DFT results

Within DFT (r2SCAN), Tm2Au in Pnma, #62 is found to have a Vzz at the Au nucleus of -18.8 ×10²¹ V/m², a gold electric field gradient (EFG) asymmetry parameter of 0.99, an Au quadrupolar coupling constant CQ (absolute value) of 249 MHz and a highest pure quadrupole resonance frequency of gold of 143 MHz.

Cs6I5 in C2/m was studied in r2SCAN+rVV10, where its density of states effective mass for electrons equals 3.3 m_0, its effective density of states for electrons at T = 300 K equals 1.5e+20 per cm³, its separation between the lowest conduction band and the next one of the same spin equals 0.36 eV, its effective mass of a hole (m*h) equals 3.2 m_0, its mdh* equals 2.8 m_0 and its effective valence band density of states (300 K) equals 1.1e+20 per cm³.